ordered Hf0.5Ti0.5Si (space group P21/m, no. 11), (110)-oriented surface, 15.1 Å thick by PET-MAD-S 1.6 (machine-learned potential) → surface formation energy 2.27 J/m2
NbP (space group I41md), (110) surface, 7.1 Å film by r2SCAN → surface formation energy 2.27 J/m2
ordered ZnSe0.5Te0.5 (space group P3m1, no. 156), (11-20)-oriented surface, 4.2 Å thick by r2SCAN → surface formation energy 0.24 J/m2
Sr2TiSnO6 (space group I4/m, no. 87), (100)-oriented surface, 11.2 Å thick by r2SCAN → surface formation energy 1.27 J/m2
Y2PtZn (space group P4/mmm, no. 123), (110)-oriented surface, 7.5 Å thick by PBEsol (remark: doubtful: it includes the strain energy of another functional's geometry) → surface formation energy 1.21 J/m2
rutile vanadium dioxide (space group P42/mnm, no. 136), (001)-oriented surface, 7.0 Å thick by r2SCAN (remark: doubtful: it includes the strain energy of another functional's geometry) → surface formation energy 1.65 J/m2
layered hexagonal aluminum nitride (space group P63/mmc, no. 194), (10-10)-oriented surface, 17.2 Å thick by r2SCAN → surface formation energy 2.09 J/m2
ordered Ga0.75Al0.25As (space group Cm, no. 8), (010)-oriented surface, 6.1 Å thick by PBE+D3(BJ) (remark: doubtful: it includes the strain energy of another functional's geometry) → surface formation energy 0.79 J/m2
Zr2CN (space group P4/nmm), (100) surface, 8.2 Å film by SevenNet-0 (machine-learned potential) → surface formation energy 2.56 J/m2
CoNi (space group R-3m), (10-10) surface, 4.2 Å film by SevenNet-0 (machine-learned potential) → surface formation energy 2.25 J/m2
TiNiGa (space group P-62m, no. 189), (10-10)-oriented surface, 17.4 Å thick by PET-OMat-S (machine-learned potential) → surface formation energy 2.11 J/m2
TiHfCN (space group P4/mmm, no. 123), (110)-oriented surface, 4.5 Å thick by PBE → surface formation energy 1.48 J/m2
Mg2PCl (space group P-6m2, no. 187), (11-20)-oriented surface, 6.7 Å thick by PBE (remark: doubtful: it includes the strain energy of another functional's geometry) → surface formation energy 0.28 J/m2
ordered ZnS0.5Se0.5 (space group P63mc, no. 186), (10-10)-oriented surface, 13.4 Å thick by LDA (remark: doubtful: it includes the strain energy of another functional's geometry) → surface formation energy 0.62 J/m2
ordered GaP0.5Sb0.5 (space group R3m, no. 160), (11-20)-oriented surface, 4.1 Å thick by r2SCAN+D3(BJ)-ATM → surface formation energy 0.56 J/m2
YScAlN3 (space group P3m1, no. 156), (11-20)-oriented surface, 8.0 Å thick by PET-MAD-S 1.6 (machine-learned potential) → surface formation energy 2.30 J/m2